DFT results

Compound & Symmetry & Case & Method & Remark & Result \\
\hline
Hg4S2SeTe & P3m1 & P3m1 order with 30% unlike pairs & DFT-PBE & - & volume 30.3 Å³ per atom \\
KTi2CP & P4mm & - & DFT (LDA) & without LO-TO splitting & top optical phonon 612 cm⁻¹ \\
RuCoAl2 & P4/mmm & - & MACE-MPA-0 (machine-learned potential) & - & elastic constant C44 117.2 GPa; Poisson's ratio (Hill average) 0.240; longitudinal speed of sound in a polycrystal 6.954 km/s; transverse speed of sound in a polycrystal 4.067 km/s; elastic Debye temperature 576.0 K \\
LiZn$_{5}$O$_{3}$F$_{5}$ & R3m, No. 160 & - & vdW-DF2 & - & energy of formation -2.35 eV per atom \\
VPtSe4 & C2/m & -1.6% biaxial strain in the (100) plane & RPBE & - & computed band gap 0.00 eV \\
Sn2Pb5Si & P3m1 & - & DFT-PBE & - & density 6.992 g/cm³; mean distance to the nearest neighbour 2.877 Å; lattice constant a 4.742 Å; lattice constant c 15.87 Å; mean distance from the Pb site to its 4 nearest neighbours 2.980 Å \\
PbCdSTe & P4/mmm, No. 123 & at 1 GPa & DFT-PBEsol & - & density of states within about 0.2 eV of the Fermi level 0.145 states/eV per atom \\
TaNbSb2 & P1 & Cm order & DFT-PBEsol & - & lattice constant a 3.704 Å; lattice constant b 3.688 Å; lattice constant c 6.594 Å; density 10.38 g/cm³; mean distance to the nearest neighbour 2.772 Å \\
Ga$_{5}$AlN$_{6}$ & Cm, No. 8 & -2.4% biaxial strain in the (001) plane & SevenNet-l3i5 (machine-learned potential) & - & energy relative to the unstrained cell 13.82 meV/atom; mean in-plane stress, positive in tension -8.237 GPa \\
ZrMoN2 & C2/m & - & DFT-r2SCAN & doubtful: the average over energy may be far from the value at the Fermi level itself, and can even change the other way & density of states within about 0.4 eV of the Fermi level 0.372 states/eV per atom \\
TiSeTe & P3m1, No. 156 & - & PBE+D3(BJ) & - & volume 23.0 Å³ per atom \\
GaBP$_{2}$ & P$\bar{4}$m2, No. 115 & at 1.5 GPa & DFT-r2SCAN & - & volume 15.5 Å³ per atom \\